Computed values

Cl7CsNa2Pb2 in I4/mmm, #139 by HSE06 under pressure (with r2SCAN's cells and pressures) => HSE06 volume deformation potential of the minimum direct band gap 2.07 eV
Ba4BrI4N in I222, #23 by HSE06 under pressure (with r2SCAN+rVV10's cells and pressures) => HSE06 volume deformation potential of the minimum direct band gap 3.57 eV
Br6CdMgRb2 in P4/m, #83 by HSE06 under pressure (with r2SCAN's cells and pressures) => HSE06 volume deformation potential of the minimum direct band gap -4.41 eV
Li3LuO3 in Pm-3m, #221 by HSE06 under pressure (with r2SCAN's cells and pressures) => HSE06 volume deformation potential of the minimum direct band gap 0.50 eV